HSE06 gives ordered Cd0.75Zn0.25Se (P-43m, No. 215) a computed band-gap energy of 1.65 eV. PBEsol predicts that Li2HfPt3Be12 (Imm2) has an elastic shear modulus of 138 GPa and a Young modulus of 318 GPa. r2SCAN+rVV10 predicts that a (10-14) slab of TiGeCl6 (R3, No. 146) has a surface energy per unit area of 0.21 J m⁻². r2SCAN+rVV10 predicts that a (100) slab of InSb3O6 (C2, No. 5) (remark: perhaps lowered by a distortion) has a surface energy per unit area of 0.78 J m⁻². r2SCAN predicts that Tl2Ca2O5 (C2/m, No. 12) has an enthalpy of formation of -1.88 eV/atom. r2SCAN+rVV10 predicts that Ag2CoSnS4 (I-4) (temperature: 300) has a four-phonon contribution to the total scattering rate of heat-carrying phonons at 300 K (dispersion-corrected r2SCAN) of 33 % and a phonon mean free path at 50% cumulative lattice thermal conductivity at 300 K (BTE, r2SCAN) of 12.6 nm. r2SCAN gives a (0001) slab of ZnSi2C2 (R-3m, No. 166) an E_vac − EF of 3.93 eV. r2SCAN gives delafossite CuRhO2 (temperature: 100) a c-axis κ_lat at 100 K from first-principles Boltzmann transport (r²SCAN) of 348.79 W/m·K. derived from displacements and Berry phases for the dielectric response (r2SCAN) predicts that Gd2MoO6 (C2/c, No. 15) has an average frequency of the IR-active modes of 160 1/cm. G₀W₀@r2SCAN predicts that Cs4TiO4 (P-1, No. 2) (start: r²SCAN) has a smallest direct energy gap from single-shot GW with r²SCAN orbitals and eigenvalues of 4.64 eV and a lowest direct bandgap relative to the fundamental bandgap (one-shot GW from r2SCAN) of 0.10 eV. r2SCAN predicts that ZnGeTeO6 (P42nm, No. 102) has a crystallographic density Dx of 6.42 g/cm^3, an energy relative to competing phases of 9 meV/atom and a cohesive energy (E_coh) of 4.16 eV/atom. r2SCAN predicts that Ca5SnSi2O8I4 (P1, No. 1) has a compression modulus of 36 GPa. r2SCAN predicts that Be2GeO4 (I-42m, No. 121) has a compression modulus of 143 GPa. HSE06 with spin-orbit coupling where it matters, over all directions predicts that RbNaNb2Se4 (P63/mmc, No. 194) (carriers: electrons) has a me* of 0.91 mₑ. HSE06+D3 predicts that ThOsSe2S (Pnma, No. 62) has a computed smallest direct gap of 0.72 eV, a computed fundamental gap including spin–orbit effects of 0.65 eV, a crystallographic density Dx of 10.28 g/cm^3 and an energy relative to competing phases of 238 meV/atom. r2SCAN+rVV10 gives SrIn2AsP (P63mc) a compression modulus of 56 GPa. r2SCAN gives a (100) slab of orthorhombic SrSnO3 (Pnma, No. 62) a surface energy per unit area of 1.41 J m⁻². PBEsol, with the gap widened to HSE06's gives InAl4Sb5 (I-4) (carriers: electrons) an electronic part of the relative permittivity after widening the bandgap to that of HSE06 of 10.9 and a static dielectric constant with the band gap corrected to the HSE06 value of 12.4. r2SCAN predicts that a (101) slab of L10 NiZn (spin-unpolarized) has an E_vac − EF of 4.85 eV. revTPSS predicts that ordered Ga0.2Al0.8 (R-3m, No. 166) has an enthalpy of formation of -0.01 eV/atom. r2SCAN gives a (010) slab of V2Ir2Ge9 (Imm2, No. 44) a surface energy per unit area of 0.94 J m⁻². r2SCAN predicts that a (111) slab of Sc2TcAl (Fm-3m, No. 225) has a surface energy per unit area of 1.77 J m⁻². r2SCAN, for the best-conducting or the mean polarisation gives Cu5S2Cl3 (C2, No. 5) a lowest plasmon resonance energy (max-conductivity or avg. polarization) of 1.70 eV. r2SCAN+rVV10 gives chalcopyrite ZnGeSb2 (I-42d, No. 122) a crystallographic density Dx of 5.65 g/cm^3, an energy relative to competing phases of 15 meV/atom and a cohesive energy (E_coh) of 2.86 eV/atom.